Simulation summary

Crystal  Symmetry  System  Functional  Remark  Result
Hf2HgO12Sr3Zr2  No. 148  -  r2SCAN meta-GGA  -  volumetric mass density 7.28 g/cc; energy relative to competing phases 45 meV atom⁻¹; cohesive energy 6.48 eV atom⁻¹
Lu2S5Sc4Si  No. 12  -  r2SCAN meta-GGA  -  enthalpy of formation -1.92 eV atom⁻¹
K2PdSeTe  No. 44  -  vdW-DF3-opt2  -  enthalpy of formation -0.86 eV atom⁻¹
(131) B4CaMn surface  No. 65  -  r2SCAN meta-GGA  -  surface energy per unit area 1.92 J m-2
BMoO3  No. 167  temperature: 300, grain: 20  Boltzmann equation in PET-OMat, on a structure that the potential relaxed and DFT didn't  without scattering by spins  bb component of the lattice thermal conductivity tensor at room temperature (BTE with MLIP force constants) 40.97 W m⁻¹ K⁻¹; κL,c(300 K) from MLIP + phonon BTE 37.91 W m⁻¹ K⁻¹; κl,avg (grain size 20 nm, 300 K, MLIP-BTE) 8.58 W m⁻¹ K⁻¹
BaNbO6PbV  No. 216  -  r²SCAN, with independent particles  -  thin-film extinction coefficient (k) at λ = 248 nm 1.44; Re(ñ) of the film at 248 nm 3.13
CdAs2 (cadmium diarsenide)  No. 92  -  r²SCAN+rVV10  -  bulk elastic modulus 53 GPa
CdCuMnO6Pt  No. 47  -  r²SCAN+rVV10  -  modulus of elasticity in shear 70 GPa; modulus of elasticity in tension 189 GPa
ordered Mg0.25Cd0.75Se  No. 215  -  r2SCAN meta-GGA  -  modulus of elasticity in shear 16 GPa; modulus of elasticity in tension 43 GPa
As3LiSi2  No. 36  temperature: 300  Boltzmann equation in r²SCAN+rVV10  -  average κ_lat (r2SCAN+vdW, 300 K) 14.1 W m⁻¹ K⁻¹; minimum over directions of the lattice thermal conductivity κl at room temperature from r2SCAN Boltzmann transport 13.44 W m⁻¹ K⁻¹; ratio of largest to smallest principal lattice thermal conductivity at room temperature from the phonon Boltzmann equation at the r²SCAN level 1.14; mean fractional phonon linewidth at room temperature from r²SCAN Boltzmann transport calculations 0.48 %; r2SCAN BTE coherent share of κ_lat at room temperature 0.91 %
FeGe7Mn8N16  No. 82  -  r2SCAN meta-GGA  -  modulus of elasticity in shear 72 GPa; modulus of elasticity in tension 187 GPa
CsZnScS3  Pnma  -  r²SCAN+rVV10  -  volumetric mass density 3.68 g/cc; energy relative to competing phases 33 meV atom⁻¹; cohesive energy 4.31 eV atom⁻¹
Be2GeSiN4  P21  -  r2SCAN meta-GGA  -  volumetric mass density 4.14 g/cc; energy relative to competing phases 6 meV atom⁻¹; cohesive energy 5.49 eV atom⁻¹
Cu2MgSn  No. 194  spin-orbit: if heavy  the Boltzmann equation for a metal (r²SCAN, scaled by Ziman's formula, with PBEsol's spin-orbit correction)  -  ρph(77 K) from Ziman's formula (r2SCAN, with any SOC correction) 2.50 μΩ·cm
NaSbO2 (sodium metaantimonite)  No. 9  -  DD-r²SCANH with spin-orbit coupling  -  DD-r2SCANH minimum direct gap minus fundamental gap 0.24 eV
CuCdZnAlTe4  I-4  carriers: electrons  full matrix elements in PBEsol, on HSE06's bands  -  electron mobility calculated with full electron–phonon matrix elements 1300 cm²/Vs
Na2O4PRb  No. 33  -  r2SCAN meta-GGA  -  high-frequency dielectric constant 2.36; wavenumber of the lowest optical phonon at the Γ point 43 1/cm; frequency of the highest optical mode at the Γ point (LO–TO splitting included) 1094 1/cm; average polar-mode frequency ⟨ω⟩ 161 1/cm
RbFe3Te3  P21/m  -  r2SCAN meta-GGA  -  V/N 26.2 Å3/atom
Ca4Mn8Na4Sb5Sn3  No. 99  -  r²SCAN+DMFT at 600 K with a fixed double counting  -  relative change in ρ at one-tenth of the assumed scattering rate 6 %; thermoelectric power factor S²σ of the paramagnetic phase at 600 K from DMFT 0.7 μW/(cm K²); κel (DMFT, PM phase, T = 600 K) 1.4 W m⁻¹ K⁻¹
F4InTb  No. 156  -  DD-r²SCANH  4f levels left out  calculated Eg 4.66 eV
Ag2MgGeTe4  I-42m  -  HSE06 hybrid DFT  -  calculated minimum direct band gap 0.81 eV
Be2BO2(BO3)  Ima2  -  Boltzmann equation in the hybrid HSE06  -  fractional contribution of the wave-like channel to κph at room temperature (BTE, HSE06 force constants) 2.17 %; κL anisotropy (max/min) at room temperature from the HSE06 phonon BTE 3.02; κL along the lowest-κ direction at room temperature (HSE06, BTE) 10.09 W m⁻¹ K⁻¹; HSE06 mean relative line width of the phonon modes at room temperature from the Peierls-Boltzmann equation 1.66 %; HSE06 lattice thermal conductivity κ_lat at room temperature, averaged over x, y and z 20.0 W m⁻¹ K⁻¹
Be2Se3Zn  No. 160  temperature: 300, grain: 20  r²SCAN+rVV10  -  largest eigenvalue of κ_lat (r2SCAN, phonon BTE, T = 300 K) 28.10 W m⁻¹ K⁻¹; lattice contribution to the thermal conductivity at room temperature (directional average, single isotope per element, r2SCAN + BTE) 27.81 W m⁻¹ K⁻¹; fractional four-phonon contribution to the inverse lifetime of heat-carrying phonons at room temperature from Boltzmann transport theory at the r2SCAN level 9.2 %; r2SCAN BTE mean free path Λ50 at 50% thermal conductivity accumulation at room temperature 97.1 nm; a-axis lattice thermal conductivity at room temperature (r2SCAN, phonon BTE) 28.10 W m⁻¹ K⁻¹; κL along b at room temperature (r2SCAN, phonon BTE) 28.10 W m⁻¹ K⁻¹
BeIrSbSe2  No. 29  -  r²SCAN+rVV10  -  volumetric mass density 8.48 g/cc; energy relative to competing phases 70 meV atom⁻¹; cohesive energy 4.58 eV atom⁻¹
B2N6Zr7  No. 164  -  r²SCAN, from the optical spectrum  -  intraband plasma energy ħω_p 5.93 eV
ZnNi3O4  Pm-3m  temperature: 300, grain: 20  Boltzmann equation in r²SCAN+U  without scattering by spins  r2SCAN+U BTE lattice thermal conductivity κ_lat at room temperature, averaged over x, y and z 28.56 W m⁻¹ K⁻¹; lattice thermal conductivity along the least conductive direction at room temperature (BTE, r2SCAN+U) 28.56 W m⁻¹ K⁻¹; ratio of maximum to minimum directional lattice thermal conductivity at room temperature from the Boltzmann transport equation with r2SCAN+U 1.00; average κ_lat (r2SCAN+U, 300 K, grain size 20 nm) 7.0 W m⁻¹ K⁻¹
GePaRu  No. 11  -  r2SCAN meta-GGA  -  bulk elastic modulus 114 GPa
(102) HgMgS4Zn2 surface  No. 121  -  r2SCAN meta-GGA  -  ionization potential 6.32 eV
Cu2O4Ti  No. 12  -  r2SCAN meta-GGA  -  volumetric mass density 5.23 g/cc; energy relative to competing phases 193 meV atom⁻¹; cohesive energy 5.08 eV atom⁻¹
BiLi2SbSe4  No. 11  -  r²SCAN+rVV10  -  V/N 25.8 Å3/atom
OsZn5  Immm  -  DFT (PBEsol)  -  modulus of elasticity in shear 74 GPa; modulus of elasticity in tension 192 GPa
Ti5NbC6  C2/m  -  r2SCAN meta-GGA  -  magnetic moment 0.00 μB per atom